Simulation summary

bare monoclinic ZrO2(-111), C atom (bonded to 3 H and N, and to Zr of the surface) of intact adsorbed HfCp(NMe2)3, coverage 0.75 per nm² by r2SCAN+rVV10 => d_min(C–H) 1.09 Å, maximum bond distance r_max(C–H) 1.11 Å, d(C–N) 1.46 Å, r(C_ads–Zr_surf) 2.87 Å, height relative to the topmost heavy atom of the surface before adsorption 1.2 Å
aqueous conversion of [VOF(OH)(H₂O)₃]⁺ and HF into [VOF₂(H₂O)₃]⁺ and H₂O by PBE0-D3(BJ)/SMD//B3LYP-D4 with 12 explicit outer waters (remark: not checked against measurements, and ωB97M-V/SMD's mean absolute error on binding constants is 1.8 log units) => log_10 K (25 °C) 2.0
SiH₂F on Si-terminated h-MoSi₂(101̄1) by RPBE//rev-vdW-DF2 (remark: the same calculation in rev-vdW-DF2 missed its lab check; the surface itself rearranges; a pose with a barely broken bond is lower; some starts fell apart, so it may be short-lived) => formation energy E_f with respect to gaseous HF, SiH₄ and H₂ -1.06 eV
AlHF₂(ads) on Ru(0001) by r2SCAN+rVV10//rev-vdW-DF2 (remark: the same calculation in rev-vdW-DF2 missed its lab check) => adsorption energy (negative values indicate binding) -2.88 eV, formation energy relative to Al(s), HF(g) and H₂(g) -5.05 eV
the gas-phase reaction As(NiPr2)3 → AsH(NiPr2)2 + iPrN=CMe2 by ωB97M-V//PBE0-D3(BJ) (remark: not checked against measurements) => reaction enthalpy ΔH_r at T = 298 K 60.0 kJ/mol, Δ_rG (298 K, 1 bar) -12 kJ/mol, Δ_rG (500 K, 1 bar) -60 kJ/mol, Δ_rG (700 K, 1 bar) -107 kJ/mol
cubic diamond (carbon), substitutional O dopant (O_C), charge +1, spin 1/2, about C3v symmetry, nucleus: O with 3 C at 1.53 Å, part of the defect, 2.11 Å from the atom with the most spin by r2SCAN on HSE06 geometries (remark: in a test radical the isotropic part was over 25% off the all-electron value) => ¹⁷O A_iso -207 MHz, anisotropic part b of the ¹⁷O hyperfine interaction (A∥ = a_iso + 2b) -10.8 MHz
Zn at the Σ17 (410)[001] symmetric tilt grain boundary in fcc Cu, solute concentration per unit boundary area: 1.26 nm⁻² by DFT-PBEsol (remark: the same calculation in r2SCAN missed its lab check) => strongest-binding-site segregation energy, relative to the most stable site in bulk Cu (negative if bound) -0.21 eV
single Cr atom on freestanding 1H-phase WSe₂ monolayer with both Se atoms removed from each of two neighbouring columns, activated state for permeation through the membrane by r2SCAN+rVV10 => normal distance to the central plane of the 2D layer 0.61 Å, atoms-in-molecules (AIM) charge on Cr 0.38 e, m_Hirshfeld(Cr) 1.98 μ_B, total spin moment of the cell 2 μ_B, shortest Cr–W distance d_min 2.27 Å, shortest Cr–Se distance d_min 2.59 Å
polar orthorhombic (Pca21) HfO2 with La on 6.25% of the cation sites and Ta on 6.25% of the cation sites, stress-free, one quasi-random Hf28La2Ta2O64 cell, uniform polarization reversal through the tetragonal structure by DFT-r2SCAN (remark: not checked against measurements) => ferroelectric switching energy barrier 56.7 meV per formula unit, ΔE between final and initial polarization states, E_final − E_initial, with dopants kept on their original sites -6.0 meV per formula unit, half the switched polarization along c 49.8 μC cm⁻²
H interstitial in amorphous In-Ga-O (In:Ga = 1:5), mean value over the sites by HISS + transition-state theory with r2SCAN prefactors (remark: a learned potential made the glass; not checked against measurements; in r2SCAN it would probably ionise first at some sites) => log10 rate constant (s⁻¹) at 100 °C for M–H → M′–H transfer over the lowest barrier, q = -1 1.6, log10 rate constant (s⁻¹) at 250 °C for M–H → M′–H transfer over the lowest barrier, q = -1 4.9, log10 rate constant (s⁻¹) at 400 °C for M–H → M′–H transfer over the lowest barrier, q = -1 6.7
HfO₂:Ce (Pca2₁, Ce on 6.25% of cation sites), (001) growth plane, +3% biaxial strain, disorder represented by a single quasi-random Hf₃₀Ce₂O₆₄ supercell by DFT (LDA) (remark: not checked against measurements) => lattice parameter a 5.356 Å, lattice constant b 5.156 Å, unit-cell edge c 4.932 Å
amorphous InGaZnO₄, hydroxyl's O at an O vacancy holding two H (charge +2) by HSE06 on r2SCAN geometries (remark: such values missed their lab check; a learned potential made the glass; some sites aren't minima in HSE06; some sites include a lasting rearrangement of the glass) => unsigned ¹⁷O QCC (C_Q), avg. of 15 sites 5.60 MHz, 15-site minimum of the magnitude of C_Q = eQV_zz/h for O-17 3.91 MHz, unsigned ¹⁷O QCC (C_Q), max. over 15 sites 7.41 MHz, ¹⁷O C_Q magnitude std. dev. (1σ, 15 sites) 0.90 MHz, mean absolute ¹⁷O NQCC (C_Q) for the 4 sites with a first coordination shell of 1 In and 1 Ga 5.40 MHz, size of the quadrupole coupling C_Q of ¹⁷O (mean over the 3 sites where it's bonded to 1 In, 1 Ga and 1 Zn) 5.51 MHz